Compound & Symmetry & Method & Result \\
\hline
half-Heusler TiRhSb & F$\bar{4}$3m & r2SCAN & largest linear electro-optic coefficient 1.43 pm/V; maximum electro-optic figure of merit n³r 103 pm/V; largest n³r divided by the dielectric constant along the field 4.00 pm/V; index of refraction (n) 4.157 \\
Mg$_{2}$ZnO$_{3}$ & Cc & r2SCAN & largest linear electro-optic coefficient 2.02 pm/V; maximum electro-optic figure of merit n³r 11.6 pm/V; largest n³r divided by the dielectric constant along the field 1.81 pm/V \\